Within HSE06, NiSc2O5 [P-1, no. 2] (remark: the magnetic order is undecided) is found to have a maximum atomic magnetic moment μ_max of 0.84 Bohr magnetons, a saturation magnetisation μ_0M_s of 0.13 T and a magnetic energy difference ΔE = E_other − E_FM (lowest-energy other order) of 0.0 meV per magnetic atom.
TaNi9Ga2 [P4/mmm, no. 123] was studied in r2SCAN, where its energy gain ΔE of the spin-spiral (SS) state vs. the lowest collinear state equals 0.0 meV per magnetic atom, its canting angle from collinear alignment of the spin spiral's closest spins that rotate relative to each other equals 0.00 degrees and its twist rate of the spin spiral equals 0 ° per nm.